Calculated properties

At the r2SCAN+rVV10 level, HfO2:Al,F (Pbcn, Al cation fraction 12.5%, F anion fraction 6.25%) (zero external stress, random alloy modelled by one Hf28Al4O60F4 SQS) (remark: not checked against measurements; a more distorted form of the stress-free polar phase is lower) shows an energy relative to the polar Pca21 phase of -8.3 meV per formula unit.

According to HSE06 on r2SCAN+rVV10 geometries, monoclinic (P21/c) ZrO2 with Ge on 6.25% of the cation sites, with the dopants filling adjacent cation planes in turn, normal to the polar phase's c axis (stress-free, Zr30Ge2O64 cell) (remark: not checked against measurements) has an energy relative to the polar Pca21 phase of -55.3 meV per formula unit.

At the PBEsol level, antipolar orthorhombic (Pbca) HfO2 doped with 12.5 cat.% B, charge-compensated by oxygen vacancies on 3.12% of the O sites (zero external stress, random alloy modelled by one Hf28B4O62 SQS) (remark: not checked against measurements) shows an energy relative to the polar Pca21 phase of -8.3 meV per formula unit.

According to PBEsol, antipolar orthorhombic (Pbca) HfO2 with Gd on 3.12% of the cation sites and Ta on 3.12% of the cation sites (stress-free, one quasi-random Hf30GdTaO64 cell) (remark: not checked against measurements) has an energy relative to the polar Pca21 phase of -16.9 meV per formula unit.

At the r2SCAN level, antipolar orthorhombic (Pbca) ZrO2 with Al on 3.12% of the cation sites and Ta on 3.12% of the cation sites (stress-free, one quasi-random Zr30AlTaO64 cell) (remark: not checked against measurements) shows an energy relative to the polar Pca21 phase of -2.4 meV per formula unit.

According to LDA, In-doped m-ZrO2 (P21/c), 12.5 cat% In, with 3.12% compensating O vacancies (zero external stress, random alloy modelled by one Zr28In4O62 SQS) (remark: not checked against measurements) has an energy relative to the polar Pca21 phase of -32.8 meV per formula unit.

According to PBEsol, In+Nb co-substituted ZrO2 with the tetragonal P42/nmc structure (cation-site fractions: 3.12% In, 3.12% Nb) (zero external stress, random alloy modelled by one Zr30InNbO64 SQS) (remark: the same calculation in r2SCAN+rVV10 missed its lab check) has an energy relative to the polar Pca21 phase of 25.6 meV per formula unit.

At the HSE06 on r2SCAN+rVV10 geometries level, HfO2 in the monoclinic P21/c structure, Al content 6.25% of cation sites, oxygen-vacancy content 1.56% compensating and 1.56% uncompensated, per oxygen site (zero external stress, random alloy modelled by one Hf30Al2O62 SQS) (remark: not checked against measurements) shows an energy relative to the polar Pca21 phase of -50.0 meV per formula unit.

At the r2SCAN+rVV10 level, t-phase HfO2 (P42/nmc) with 18.8% Y (cation-site basis) and 4.69% compensating O vacancies (O-site basis) (zero external stress, random alloy modelled by one Hf26Y6O61 SQS) (remark: this method missed its lab check; the polar phase is strongly distorted; the tetragonal cell is distorted, and is tetragonal only on average; nearer to cubic than to tetragonal) shows an energy relative to the polar Pca21 phase of -52.6 meV per formula unit.

At the PBEsol level, antipolar orthorhombic Pbca ZrO2 with cation fractions of 3.12% calcium and 3.12% molybdenum (zero external stress, random alloy modelled by one Zr30CaMoO64 SQS) (remark: not checked against measurements) shows an energy relative to the polar Pca21 phase of -11.8 meV per formula unit.

According to r2SCAN+rVV10, Pb-doped m-ZrO2 (P21/c), 6.25 cat% Pb, with 3.12% compensating O vacancies (zero external stress, random alloy modelled by one Zr30Pb2O62 SQS) (remark: not checked against measurements) has an energy relative to the polar Pca21 phase of 0.0 meV per formula unit.

At the LDA level, In-Ta co-doped Pbcn HfO2 (12.5 cat.% In, 12.5 cat.% Ta) (zero external stress, random alloy modelled by one Hf24In4Ta4O64 SQS) (remark: not checked against measurements) shows an energy relative to the polar Pca21 phase of 78.3 meV per formula unit.

According to PBEsol, Si-doped antipolar orthorhombic Pbca Hf0.5Zr0.5O2 with 3.12% of the cation sites occupied by Si (zero external stress, random alloy modelled by one Zr16Hf15SiO64 SQS) (remark: not checked against measurements) has an energy relative to the polar Pca21 phase of -0.2 meV per formula unit.

At the PBEsol level, antipolar orthorhombic (Pbca) ZrO2 with Ti on 6.25% of the cation sites (stress-free, one quasi-random Zr30Ti2O64 cell) (remark: not checked against measurements) shows an energy relative to the polar Pca21 phase of -8.2 meV per formula unit.

According to HSE06 on r2SCAN+rVV10 geometries, non-polar orthorhombic HfO2 (space group Pbcn) doped with 6.25 cat.% Lu and charge-balanced by oxygen vacancies on 1.56% of oxygen sites (zero external stress, random alloy modelled by one Hf30Lu2O63 SQS) (remark: not checked against measurements) has an energy relative to the polar Pca21 phase of 27.1 meV per formula unit.

At the LDA level, tetragonal (P42/nmc) ZrO2 with In on 12.5% of the cation sites and Nb on 12.5% of the cation sites (stress-free, one quasi-random Zr24In4Nb4O64 cell) (remark: the same calculation in r2SCAN+rVV10 missed its lab check) shows an energy relative to the polar Pca21 phase of 16.4 meV per formula unit.

At the r2SCAN level, P42/nmc-phase HfO2 with 3.12% La and 3.12% Al cation substitution, compensated by vacancies on 1.56% of the O sites (zero external stress, random alloy modelled by one Hf30LaAlO63 SQS) (remark: the same calculation in r2SCAN+rVV10 missed its lab check; the tetragonal cell is distorted, and is tetragonal only on average) shows an energy relative to the polar Pca21 phase of 12.4 meV per formula unit.

According to RPA@r2SCAN on r2SCAN+rVV10 geometries, non-polar orthorhombic HfO2 (space group Pbcn) (unstrained) (remark: not checked against measurements) has an energy relative to the polar Pca21 phase of 63.9 meV per formula unit.

According to PBEsol, antipolar orthorhombic (Pbca) HfO2 with Zr on 50% of the cation sites, with the dopants filling adjacent cation planes in turn, normal to the polar phase's c axis (relaxed lattice, Hf16Zr16O64 simulation cell) (remark: not checked against measurements) has an energy relative to the polar Pca21 phase of -13.9 meV per formula unit.

According to LDA, In-Ta co-doped m-HfO2 (P21/c), 3.12 cat% In and 3.12 cat% Ta (zero external stress, random alloy modelled by one Hf30InTaO64 SQS) (remark: not checked against measurements) has an energy relative to the polar Pca21 phase of -46.6 meV per formula unit.

According to LDA, the antipolar Pbca phase of HfO2 with 3.12% of the cations replaced by Y, another 3.12% by Gd and 1.56% of the O atoms removed for charge compensation (zero external stress, random alloy modelled by one Hf30YGdO63 SQS) (remark: not checked against measurements) has an energy relative to the polar Pca21 phase of -13.4 meV per formula unit.

At the r2SCAN+rVV10 level, Al-V co-doped m-ZrO2 (P21/c), 9.38 cat% Al and 9.38 cat% V (zero external stress, random alloy modelled by one Zr26Al3V3O64 SQS) (remark: not checked against measurements; the polar phase is strongly distorted) shows an energy relative to the polar Pca21 phase of -41.3 meV per formula unit.

At the PBEsol level, antipolar orthorhombic (Pbca) Hf0.5Zr0.5O2 with uncompensated vacancies on 3.12% of the O sites (stress-free, one quasi-random Hf16Zr16O62 cell) (remark: not checked against measurements) shows an energy relative to the polar Pca21 phase of -16.4 meV per formula unit.

At the LDA level, monoclinic (P21/c) HfO2 with Si on 3.12% of the cation sites (stress-free, one quasi-random Hf31SiO64 cell) (remark: not checked against measurements) shows an energy relative to the polar Pca21 phase of -48.8 meV per formula unit.